First-principles data

crystal	symmetry	method	remark	Debye mean of the sound speeds [km/s]	highest sound speed in any direction [km/s]	lowest sound speed in any direction [km/s]	acoustic impedance of a polycrystal [MRayl]	least lattice thermal conductivity at 300 K by Cahill's model [W/(m K)]
AcBi2NiReO9	P21	r2SCAN+U	-	2.55	4.33	2.02	34.5	0.77
Cu2ZnTiS4	I-4	DFT-r2SCAN	-	2.76	5.59	2.01	21.8	0.73
TaNbN	Pca21	DFT-PBEsol	metallic, and in good metals electrons carry most of the heat	3.97	6.50	3.31	77.5	1.13
rubidium hexachloroplumbate	Fm-3m	r2SCAN+rVV10	-	1.72	3.01	1.26	10.7	0.34
ordered Ga0.25Al0.75N	Pmn21	DFT-r2SCAN	-	6.24	9.94	5.33	39.0	1.59
NaAgBi2Te4	P2/m	r2SCAN+rVV10	-	1.82	3.43	1.40	22.4	0.36
Sc3CNF2	P21/m	r2SCAN+rVV10	-	3.44	9.00	2.14	23.4	1.17